DFT results

crystal & symmetry & case & theory & remark & result \\
\hline
Ba4AuGa & #123 & Y-for-Ba substitution (next to 5 Ba and 4 Ga), 1 in 16 & HISS & doubtful: this method may have relaxed the cell to another structure than the given one & density of states within about 0.4 eV of the Fermi energy 0.719 states/eV per atom \\
Fr2LiYAt6 & Fm-3m & S substituting for At, 1 in 24 & mBEEF & doubtful: it includes the strain energy of another functional's geometry & ΔE_sub 1.68 eV \\